When a sheet of VCrCl6 is calculated with r²SCAN (remark: doubtful: it includes the strain energy of another functional's geometry), the alloy formation energy referenced to the corresponding CrCl₃ and VCl₃ sheets is 15.67 meV per atom.